{"formula": "rhombohedral Cd2HfTiO6", "sg": "No. 146", "xc": "DFT (PBE)", "cell volume per atom [Å^3/atom]": 12.9}